Q: What does r²SCAN give for an In dangling bond (backed by two P and one O) with Si in place of the In near the interface of Al2O3 on In-terminated InP(001) (0.3 Å into the InP from interface 2, the lower cation-terminated (001) face of InP against Al2O3) (remark: one site in one model; one charge is only metastable; the defect moves or rebonds away from this site; the same calculation in HSE06 missed its lab check)?
A: The E(+1/-2) − E_V, with E_V of InP is 1.71 eV and the E(-1/-2) − E_V, with E_V of InP is 1.60 eV.